At the r2SCAN level, Lu2HfRe5Al (space group C2/c, no. 15) shows a net spin moment of 0.0 μB per atom.
At the r2SCAN level, LiHfPtAl (space group F-43m, no. 216) shows a net spin moment of 0.0 μB per atom.
According to r2SCAN, MgNiSn (space group P42/mnm, no. 136) has a net spin moment of 0.0 μB per atom.
According to r2SCAN, La3W2N7 (space group Fmm2, no. 42) has a net spin moment of 0.0 μB per atom.
At the HSEsol level, Rb2PdCl5 (space group I4/mmm, no. 139) shows a net spin moment of 0.0 μB per atom.
At the r2SCAN level, Li2Ba2BeSi5O14 (space group P2, no. 3) shows a net spin moment of 0.0 μB per atom.
At the r2SCAN level, Na3Tc2PdAs3 (space group Cmme, no. 67) (remark: the magnetic order is undecided) shows a net spin moment of 0.0 μB per atom.
According to r2SCAN+rVV10, antifluorite Rb2O has a net spin moment of 0.0 μB per atom.
According to r2SCAN+rVV10, Cu2ZnI4 (space group P-42m) has a net spin moment of 0.0 μB per atom.
According to r2SCAN, Rb2PdBrF3 (space group Amm2, no. 38) has a net spin moment of 0.0 μB per atom.
According to r2SCAN, LaCuCdAs2 (space group P3m1, no. 156) has a net spin moment of 0.0 μB per atom.
At the r2SCAN level, KNaCdTe2 (space group I-4m2) shows a net spin moment of 0.0 μB per atom.
At the r2SCAN+D4 level, Ge2As4Te3 (space group P-3m1, no. 164) shows a net spin moment of 0.0 μB per atom.
According to r2SCAN+rVV10, K10Pd2S7 (space group P-1, no. 2) has a net spin moment of 0.0 μB per atom.
At the r2SCAN level, Mo3SI4 (space group C2/m, no. 12) shows a net spin moment of 0.0 μB per atom.
According to r2SCAN, CoNiB (space group Fmmm, no. 69) has a net spin moment of 0.0 μB per atom.
At the PBE level, EuIn2 (space group Imma, no. 74) shows a net spin moment of 2.4 μB per atom.
According to r2SCAN, CaLa4Sb4Te (space group I4/mmm, no. 139) has a net spin moment of 0.0 μB per atom.
According to r2SCAN, Mg2Rh5H11 (space group I-4m2) has a net spin moment of 0.0 μB per atom.
At the r2SCAN level, Ga2O(SO4)F2 (space group Cc, no. 9) shows a net spin moment of 0.0 μB per atom.
According to r2SCAN+U, Ba4Fe3O8 (space group I4/mmm) has a net spin moment of 0.0 μB per atom.
According to r2SCAN+D4, Hg5O4I2 (space group P-1, no. 2) has a net spin moment of 0.0 μB per atom.
At the r2SCAN level, Ba2ScIrO6 (space group Fm-3m) shows a net spin moment of 0.2 μB per atom.
At the vdW-DF-cx level, TbLuCl6 (space group P-6, no. 174) (remark: 4f moments left out) shows a net spin moment of 0.0 μB per atom.
According to r2SCAN+U, CsCoMnF6 (space group C2/m, no. 12) (remark: the magnetic order is undecided) has a net spin moment of 0.3 μB per atom.
At the HSE06+D3 level, NO2Br (space group Pnma) shows a net spin moment of 0.0 μB per atom.
According to vdW-DF-cx, PtTe2 (space group P-3m1) has a net spin moment of 0.0 μB per atom.
At the r2SCAN+rVV10 level, Cs3Ru2Cl9 (space group P63/mmc, no. 194) shows a net spin moment of 0.0 μB per atom.
According to r2SCAN, LaMgRh3Ga (space group P-6m2, no. 187) has a net spin moment of 0.0 μB per atom.
At the PBE level, K2ZnI4 (space group P21/m, no. 11) shows a net spin moment of 0.0 μB per atom.
At the r2SCAN+D4 level, As2F8 (space group P1, no. 1) shows a net spin moment of 0.0 μB per atom.
At the r2SCAN level, NaPb2Se3 (space group Immm, no. 71) shows a net spin moment of 0.0 μB per atom.